According to PBEsol ΔSCF on r2SCAN+rVV10 geometries, a surface Mo atom (bonded to 10 Mo, and to C of the adsorbate; 0.1 Å above the adsorbate-free surface's top heavy atom) beside intact adsorbed 1,3-dimethylimidazol-2-ylidene on clean Mo(110) surface (coverage 0.89 × 10¹⁴ cm⁻²) (remark: its lab check passed, but had no case like this) has a core-level Mo 3d5/2 binding energy (from the Fermi level, calibrated to one measured line) of 227.70 eV and a core-level Mo 3d5/2 binding-energy shift (relative to the substrate's own line) of -0.20 eV.